At the r²SCAN+D3(BJ)-ATM level, a hexagonal Ti2PdN(11-20) slab [P63/mmc] (7.4 Å thin film) shows an electronic density of states near the Fermi level (within about 0.2 eV) of 0.728 states/eV per atom. According to GGA-PBEsol, a (001) film of Hf2Zn3 (about 8 Å thick, with Hg for the outermost Zn) has an electronic density of states near the Fermi level (within about 0.2 eV) of 0.880 states/eV per atom. According to SCAN+rVV10, Sc2O [I41/amd] has an electronic density of states near the Fermi level (within about 0.2 eV) of 0.575 states/eV per atom. At the rev-vdW-DF2 level, the (100) surface of Rh5Ge2Si [Pbam] (8.1 Å film) shows an electronic density of states near the Fermi level (within about 0.2 eV) of 0.812 states/eV per atom.